Simulation summary

O-precovered Ru(0001) (0.25 ML, hcp sites, 2×2), surface O atom (bonded to 3 Ru, and to Si of the adsorbate; 0.1 Å above the adsorbate-free surface's top heavy atom) beside intact adsorbed SiH2I2, areal coverage of 0.99 per square nanometer by r2SCAN on r2SCAN+rVV10 geometries (remark: at best metastable, as a reacted form is lower) → Bader charge of O (ground state) -1.23 e, Bader charge of O (with the core hole, counting its charge) -0.85 e
clean RuAl(110) surface, surface Al atom (bonded to 6 Ru and 4 Al, and to Ta of the adsorbate; 0.1 Å below the adsorbate-free surface's top heavy atom; one of 2 alike) beside intact adsorbed Ta(NMe2)5, areal coverage of 1.00 per square nanometer by r2SCAN on r2SCAN+rVV10 geometries (remark: at best metastable, as a reacted form is lower) → Bader charge of Al (ground state) 1.76 e, Bader charge of Al (with the core hole, counting its charge) 0.31 e
In-doped polar orthorhombic ZrO2 (Pca2₁) with In on 6.25% of cation sites and charge-compensating vacancies on 1.56% of O sites, (111) film, -2% biaxial strain, Zr30In2O63 SQS cell, single domain, axis 1 = long axis, axis 3 ∥ P (fluorite reference) by DFT-PBEsol (remark: not checked against measurements) → elastic constant C44 77 GPa, elastic constant C55 80 GPa, elastic constant C66 110 GPa
cubic GaAs [F-43m], H interstitial at the As-core 90° Shockley partial dislocation, Burgers vector 1/6⟨112⟩, line along ⟨110⟩, glide plane (111), core structure: glide set, with the double-period reconstruction, one defect per 16.0 Å of line by DFT-r2SCAN (remark: not checked against measurements; includes the potential of a charged line, which depends on the cell) → transition level above the bulk valence band (-1/-3, at the core) 0.69 eV
H interstitial in low-density amorphous InGaZnO4 (5.53 g/cm³), averaged across samples by HSE06 (relaxed in HSE06) + transition-state theory with r2SCAN prefactors (remark: a learned potential made the glass; the activation energy is too high, to judge by measurements) → activation energy of the defect's diffusivity (charge +1, 100 to 400 °C) 1.29 eV
reaction of adsorbed IrCl(CO)3 with adsorbed SiCl3 to give adsorbed Ir(CO)3 and SiCl4 on silicon-terminated IrSi(011) (lattice constants b < a < c) by RPBE//rev-vdW-DF2 (remark: this method puts whole depositions too far uphill) → reaction energy (each species adsorbed separately) 0.54 eV
GaN [P6_3mc], ordered Si-for-N substitution (1 per 8 N sites), wurtzite, charge-neutral Ga8N7Si supercell, space group P3m1, uniaxial tension along [0001], other stress components relaxed by DFT-PBEsol → true tensile stress (at 1% tensile strain) 2.79 GPa, true tensile stress (at 2.5% tensile strain) 6.93 GPa, true tensile stress (at 5% tensile strain) 13.4 GPa, true tensile stress (at 7.5% tensile strain) 18.5 GPa, true tensile stress (at 8.8% tensile strain) 20.2 GPa, true tensile stress (at 10% tensile strain) 21.3 GPa
F dopant at the O site of amorphous In-Zn-O with cation ratio In:Zn = 1:1, mean over sites, Fermi level at the conduction band minimum, against ½F2 and ½O2 by DFT-r2SCAN (remark: a learned potential made the glass; not checked against measurements; some sites trap no further electrons) → formation energy (charge +1) -1.52 eV
amorphous In-Ga-Zn oxide (In:Ga:Zn = 5:1:3), O atom (bonded to 4 Zn; 3.95 Å from the defect) at interstitial H (charge -1; as H on metal; nearest metals In at 1.8 Å, Zn at 1.9 Å, In at 2.7 Å, Zn at 2.8 Å and Zn at 3.6 Å) by DFT-r2SCAN (remark: not checked against measurements; a learned potential made the glass; usually not the lowest form at this charge; without the cell's charged background, about 0.2 eV higher per unit of positive charge; with the core hole its sign may differ) → initial-state O 1s binding-energy shift (relative to its element's mean in the defect-free film) -0.24 eV, initial-state O 1s binding-energy shift (relative to the same atom without the defect) -0.05 eV
Si-C bond breaking in the Si(CH2SiH3)(OH)2-CH2SiH3 model cluster for SiC or SiCO (etch species: HF2⁻, solvent: water), 3 additional explicit water molecules, 1 M etchant, associative mechanism by ωB97M-V/C-PCM//B3LYP-D4 (remark: this method missed its lab check) → Gibbs energy of the reactant complex relative to the separated reactants (25 °C) 13.6 kJ/mol, Gibbs energy of the first transition state relative to the separated reactants (Si-F forms, 25 °C) 71.4 kJ/mol, Gibbs energy of the intermediate relative to the separated reactants (adduct, 25 °C) 50.5 kJ/mol, Gibbs energy of the second transition state relative to the separated reactants (Si-C breaks and 3 H transfers, 25 °C) 145.6 kJ/mol, Gibbs energy of the product complex relative to the separated reactants (25 °C) -81.2 kJ/mol
gas-phase reaction Se(iBu)2 → SeH(iBu) + Me2C=CH2 by transition-state theory on ωB97M(2)//PBE0-D3(BJ) (remark: not checked against measurements) → log10 of the high-pressure rate constant in s⁻¹ (200 °C) -17.9, log10 of the high-pressure rate constant in s⁻¹ (300 °C) -12.2, log10 of the high-pressure rate constant in s⁻¹ (400 °C) -8.2
complex of one oxygen vacancy and 2 additional fluorine atoms near the boundary between an amorphous Al2O3 film and bixbyite-phase In2O3(001), 0.1 Å deep in a-Al2O3, measured from interface 1 by HISS (remark: one site in one model; a nearby site is lower; a lower state of another sort isn't counted; a lower structure may be missing; not checked against measurements) → passivation reaction energy (negative if exothermic) exchanging atoms with F2 molecules (Fermi level at mid-gap of bixbyite In2O3) -5.62 eV, passivation reaction energy (negative if exothermic) from 2 HF, releasing H2 (Fermi level at mid-gap of bixbyite In2O3) 0.46 eV
Gd-doped polar orthorhombic Hf0.5Zr0.5O2 (Pca2₁) with Gd on 6.25% of cation sites and charge-compensating vacancies on 1.56% of O sites, lattice-matched to the polar phase's (111) plane under +1% biaxial strain, own minimum-energy orientation, cation disorder from a single Hf15Zr15Gd2O63 SQS by r2SCAN+rVV10 (remark: not checked against measurements) → shortest edge of the pseudocubic cell 5.081 Å, middle edge of the pseudocubic cell 5.114 Å, longest edge of the pseudocubic cell 5.286 Å
Si32C16O48H32 supercell representing OSG (SiCOH) with one CH2 bridge per three oxygen bridges, one Cl2 molecule, static geometry at the minimum-energy site of one simulation cell, centre 3.21 Å from the closest atom of the guest-free glass, closest contact Cl···O = 2.70 Å by r2SCAN+rVV10 (remark: the glass is a bond-switching model; for the intact gas, which may also react with the glass) → harmonic wavenumber of the guest with the glass held still (highest mode) 510 cm-1, harmonic wavenumber of the guest with the glass held still (2nd highest mode) 90 cm-1, harmonic wavenumber of the guest with the glass held still (3rd highest mode) 90 cm-1, harmonic wavenumber of the guest with the glass held still (4th highest mode) 70 cm-1, harmonic wavenumber of the guest with the glass held still (5th highest mode) 40 cm-1, harmonic wavenumber of the guest with the glass held still (6th highest mode) 30 cm-1
corundum (Al2O3), aluminum interstitial (Al_i), charge -2, spin 1/2, about C3 symmetry, nucleus: O with 4 Al at 1.83 to 2.00 Å, 2.75 Å from the atom with the most spin, mean of 3 alike by PBEsol on HSE06 geometries (remark: the state is in doubt) → isotropic ¹⁷O hyperfine coupling a -4.20 MHz, axial ¹⁷O hyperfine coupling b (A∥ = a + 2b) -1.01 MHz, quadrupole coupling eQVzz/h of ¹⁷O 2.83 MHz, net spin on the atom (in its Voronoi cell) 0.006 electrons
amorphous In-Ga-O with In:Ga = 1:5, Ga atom (bonded to 4 O; 3.33 Å from the defect) (the higher in coupling of 2 such) at an O vacancy (charge +2; the missing O was bonded to 3 Ga; nearest metals Ga at 2.0 Å, Ga at 2.1 Å, Ga at 2.5 Å, In at 3.0 Å and Ga at 3.3 Å) by HSE06 on r2SCAN geometries (remark: such values missed their lab check; a learned potential made the glass) → quadrupole coupling C_Q of ⁷¹Ga 17.4 MHz
LaHg3 [P63/mmc], r2SCAN structure by r2SCAN + spin-orbit coupling + Boltzmann transport with a constant relaxation time (remark: the same calculation in r2SCAN missed its lab check on Hall coefficients for a constant mean free path; the mean Hall coefficient's sign depends on the scattering that is assumed) → ordinary weak-field Hall coefficient at 295 K (negative if electron-like) (field along a) -2.61 ×10⁻¹⁰ m³/C, ordinary weak-field Hall coefficient at 295 K (negative if electron-like) (field along c) -3.03 ×10⁻¹⁰ m³/C, ordinary weak-field Hall coefficient at 295 K (negative if electron-like) (averaged over directions) -2.75 ×10⁻¹⁰ m³/C
orthorhombic GeAsSe [Pnna], zinc in an interstitial position (Zn_i) by r2SCAN+rVV10 (remark: this charge state isn't settled) → distance from the Zn atom to its nearest neighbour, Se (charge +2) 2.42 Å, distance from the Zn atom to its nearest neighbour, Se (charge 0) 2.45 Å, distance from the Zn atom to its nearest neighbour, As (charge -2) 2.51 Å
polar orthorhombic (Pca21) HfO2 with Yb on 6.25% of the cation sites and compensating vacancies on 1.56% of the O sites, stress-free, one quasi-random Hf30Yb2O63 cell, single domain, axis 1 the long one and 3 along the polarization as counted from fluorite by DFT-r2SCAN (remark: not checked against measurements) → piezoelectric constant d33 -1.5 pm/V, piezoelectric constant d31 -3.1 pm/V, piezoelectric constant d32 -1.8 pm/V, piezoelectric constant d15 -3.0 pm/V, piezoelectric constant d24 6.6 pm/V, piezoelectric constant d33,f of a clamped film (along c) -2.93 pm/V
alpha-quartz SiO2, substitutional chromium on the silicon site (CrSi), q = -2, S = 2, approximate C2 symmetry by DD-PBE0 on HSE06 geometries → net spin on all the Cr atoms 3.71 electrons, net spin on all the O atoms 0.27 electrons, net spin on all the Si atoms 0.02 electrons
Si(001)-(2×1):H surface with SB steps of the nonrebonded type, bare only at the reaction site, reaction SiH2Cl* + H* → SiH2* + HCl(g) (elimination from an adsorbed fragment; the group's Cl leaves with the other site's H) at two neighbouring atoms of a step's edge (Si-SiH2Cl and Si-H), periodic surface cell, 4.73 nm² by HSE06-D3(BJ)//r2SCAN+rVV10 (remark: not checked against measurements; the path's product lies well above the lowest) → reaction energy (to the separated products) 3.33 eV, reaction energy (to the adsorbed products, before desorption) 2.87 eV, desorption energy of the gaseous product 0.47 eV
cubic Li2AuIn [F-43m] by PBEsol + Boltzmann transport (remark: the same calculation in r2SCAN missed its lab check) → phonon-limited resistivity at 295 K 8.70 μΩ cm, phonon-limited resistivity at 373 K 11.2 μΩ cm, phonon-limited resistivity at 673 K 20.6 μΩ cm
4H-SiC (P63mc) with a substitutional Ga concentration of 1.3×10²¹/cm³ (2.78% of Si lattice sites), dopants: neutral and periodic, site: hexagonal, neighbors: 4 C, lattice: undoped r2SCAN, site symmetry: 3m, SOC: off by HSE06 on r2SCAN geometries (remark: not checked against measurements; another form is close in energy, and other methods may prefer it; the mass is rough, as the band is strongly mixed) → band velocity relative to the undoped band's (corrected for the array's band folding, at the Fermi surface) 0.99
H/Si(001)-(2×1), reaction SiH4(g) + H* → SiH3* + H2(g) (exchange with a surface group; the two bonds swap partners) at a surface Ge atom next to Si, periodic surface cell, 2.36 nm² by transition-state theory on RPBE//r2SCAN+rVV10 (remark: not checked against measurements) → log10 of the rate of crossing the barrier in s⁻¹ (from the gas at 1 Torr, per free site, 400 °C) -16.3, log10 of the rate of crossing the barrier in s⁻¹ (from the gas at 1 Torr, per free site, 600 °C) -11.6, log10 of the rate of crossing the barrier in s⁻¹ (from the gas at 1 Torr, per free site, 800 °C) -8.7, log10 of the rate of crossing the barrier in s⁻¹ (from the gas at 1 Torr, per free site, 1000 °C) -6.6
L12 TiRh3, r2SCAN lattice parameters and atomic positions by DFT-PBEsol → ballistic conductance per area (across the (001) plane) 1.09 ×10¹⁵ S/m², ballistic conductance per area (across the (110) plane) 1.07 ×10¹⁵ S/m², ballistic conductance per area (across the (111) plane) 1.08 ×10¹⁵ S/m²
Cl⁻ binding to [SnCl(H2O)5]³⁺ in water to give [SnCl2(H2O)4]²⁺ and H2O by ωB97M-V/SMD//B3LYP-D4 with 12 explicit outer waters (remark: this method missed its lab check; the method's mean absolute error on like measurements is 1.8 log units) → log10 of the binding constant at 25 °C 4.4, standard Gibbs energy of reaction at 25 °C -25.1 kJ/mol
amorphous phase of In-Ga-Zn-O with 1:3:2 cation stoichiometry, O atom (bonded to 1 In, 1 Ga and 1 Zn; 3.82 Å from the defect) at interstitial H (charge +1; as a hydroxyl; nearest metals Ga at 2.4 Å, Zn at 2.5 Å, Zn at 2.8 Å, Zn at 2.9 Å and Zn at 2.9 Å) by HSE06 on r2SCAN geometries (remark: such values missed their lab check; a learned potential made the glass) → quadrupole coupling C_Q of ¹⁷O 5.59 MHz
hexagonal TaN [P-6m2], WC structure, under uniaxial tensile stress along [2-1-10] by DFT-PBEsol (remark: the same calculation in r2SCAN missed its lab check) → ideal tensile strength (first peak of the true stress) 64.9 GPa
the reaction Mo((CH3)3CN)2(N(CH3)2)2* → Mo((CH3)3CN)(N(CH3)2)2* + (CH3)3CN* on Mo(110) precovered with 9.1 H per nm², 1.75 nm² cell by r2SCAN+rVV10//rev-vdW-DF2 (remark: the same calculation in rev-vdW-DF2 missed its lab check on clean surfaces' barriers) → activation barrier from the adsorbed reactant 0.60 eV, energy of the transition state relative to the gas-phase reactant -4.20 eV, energy of the transition state less that on the clean surface, both relative to the gas 0.61 eV
rearranged form of bare β-Ga2O3(010), after replacing 5.1 O per nm² by S, 1.37 nm^2 surface supercell by r2SCAN+rVV10 (remark: from a provisional projection) → mean S-Ga ICOHP (added S bonded to 2 Ga) -6.42 eV, mean S-Ga bond order ICOBI (added S bonded to 2 Ga) 0.95
cassiterite (SnO2), substitutional nitrogen on the oxygen site (NO), charge 0, spin 1/2, about C2v symmetry, nucleus: Sn with 5 O at 2.03 to 2.07 Å and 1 N at 2.10 Å, 2.1 Å from the atom with the most spin by r2SCAN on HSE06 geometries → net spin on the atom (in its Voronoi cell) -0.005 electrons
one Mn atom on free-standing graphene with a single C vacancy under 4% biaxial tensile strain by RPBE on r2SCAN+rVV10 geometries (remark: the same calculation in r2SCAN+rVV10 missed its lab check) → binding energy (at its deepest site, against the free atom, positive if bound) 6.46 eV, energy relative to the free atom (at the transition state for passing through) -4.97 eV, energy relative to an adatom on the pristine sheet (at its deepest site) -6.41 eV, energy relative to an adatom on the pristine sheet (at the transition state for passing through) -4.91 eV